CuClI (P-1), (010) surface, 11.7 Å film by DFT-HSE06 (remark: doubtful: the run may have ended in a false, metastable or unconverged electronic or spin state) -> average DOS within approximately ±0.2 eV of the Fermi level 0.609 states/eV per atom
(110)-oriented In8 Sn3 surface (C2/m), 13.0-Å-thick slab by r2SCAN+D3(BJ)-ATM (remark: doubtful) -> average DOS within approximately ±0.2 eV of the Fermi level 0.424 states/eV per atom
(100)-oriented Nb1 Sb1 Ti1 surface (I4mm), 5.3-Å-thick slab by vdW-DF3-opt2 -> average DOS within approximately ±0.2 eV of the Fermi level 1.340 states/eV per atom
(100)-oriented Ag8 Y1 surface (I4/mmm), 8.8-Å-thick slab by r2SCAN+SOC (remark: doubtful) -> average DOS within approximately ±0.2 eV of the Fermi level 0.477 states/eV per atom
Pt1 Rh3 (I4/mmm) by DFT-HSE06 -> average DOS within approximately ±0.2 eV of the Fermi level 0.985 states/eV per atom, avg. Fermi velocity v_F 5.405 10⁵ m/s
(100)-oriented Ag1 Ba2 Sr1 surface (Pnma), 8.5-Å-thick slab by DFT-HSE06 -> average DOS within approximately ±0.2 eV of the Fermi level 1.025 states/eV per atom
(001)-oriented Al1 Ca1 Ga2 surface (Pnma), 5.6-Å-thick slab by HISS -> average DOS within approximately ±0.2 eV of the Fermi level 0.253 states/eV per atom
In2 Ir2 Sr1 (I4/mmm) by DFT-HSE06 -> average DOS within approximately ±0.2 eV of the Fermi level 0.336 states/eV per atom
Se4 Sn1 Zr1 (C2/m), 2D sheet, 2L by DFT (LDA) -> average DOS within approximately ±0.2 eV of the Fermi level 0.281 states/eV per atom
(001)-oriented Au1 Ba1 Ga1 surface (P213), 13.8-Å-thick slab by DFT-PBEsol -> average DOS within approximately ±0.2 eV of the Fermi level 0.490 states/eV per atom
Au8AgZn6, (0001) film, about 11 Å thick (on the ordered crystal's own axes), with Pd for the outermost Au by DFT-PBEsol (remark: doubtful) -> average DOS within approximately ±0.2 eV of the Fermi level 0.368 states/eV per atom
(100)-oriented Ni1 Pt8 surface (I4/mmm), 8.2-Å-thick slab by DFT-PBEsol -> average DOS within approximately ±0.2 eV of the Fermi level 1.899 states/eV per atom, spin polarization P close to the Fermi level -19.61 %, highest spin moment of any atom 0.756 μ_B
Ag2 Al1 Cu3 (P2/m) by DFT-r2SCAN -> average DOS within approximately ±0.2 eV of the Fermi level 0.261 states/eV per atom
Ir1 La1 (P63/mmc) by r2SCAN+SOC -> average DOS within approximately ±0.2 eV of the Fermi level 0.415 states/eV per atom, avg. Fermi velocity v_F 3.999 10⁵ m/s
V5Si (Cmmm) by optB88-vdW -> average DOS within approximately ±0.2 eV of the Fermi level 0.993 states/eV per atom
(100)-oriented Al6 Co2 Ni3 Ru1 surface (P2/m), 12.1-Å-thick slab by DFT-PBEsol -> average DOS within approximately ±0.2 eV of the Fermi level 0.524 states/eV per atom, spin polarization P close to the Fermi level 0.92 %, highest spin moment of any atom 0.127 μ_B
Al1 Pt2 Si1 Zn4, (11-20)-oriented slab, roughly 10 angstroms thick, using the ordered phase's crystallographic axes, outermost platinum atoms replaced by rhodium by DFT-r2SCAN -> average DOS within approximately ±0.2 eV of the Fermi level 0.335 states/eV per atom
Ba5Sr4Mg (P4/mmm), (110) surface, 12.3 Å film by DFT-HSE06 (remark: doubtful) -> average DOS within approximately ±0.2 eV of the Fermi level 1.110 states/eV per atom
ZrRuIn (Cmcm), (001) surface, 11.0 Å film by DFT-HSE06 -> average DOS within approximately ±0.2 eV of the Fermi level 0.736 states/eV per atom
Ir4Ni (R-3m), (0001) surface, 10.7 Å film by DFT-r2SCAN -> average DOS within approximately ±0.2 eV of the Fermi level 1.496 states/eV per atom
CoAg2Cu3 (P-3m1), (10-10) surface, 9.2 Å film by HSE12s (remark: doubtful: the cells may be in different spin or electronic states, so their differences needn't come from the stated change) -> average DOS within approximately ±0.2 eV of the Fermi level 0.263 states/eV per atom, spin polarization P close to the Fermi level 0.73 %, highest spin moment of any atom 2.417 μ_B
Ir1 Ti1, (010)-oriented slab, thickness ≈ 8 Å, indexed as {110} in the underlying tetragonal cell, Ni substituted for the outermost Ir by DFT-PBEsol -> average DOS within approximately ±0.2 eV of the Fermi level 1.501 states/eV per atom
(100)-oriented Ba1 Ir1 P2 Rh1 surface (I-4m2), 7.8-Å-thick slab by BLYP -> average DOS within approximately ±0.2 eV of the Fermi level 0.310 states/eV per atom
(100)-oriented Mo1 Ni8 surface (I4/mmm), 3.7-Å-thick slab by AM05 -> average DOS within approximately ±0.2 eV of the Fermi level 1.714 states/eV per atom, spin polarization P close to the Fermi level -56.88 %, highest spin moment of any atom 0.652 μ_B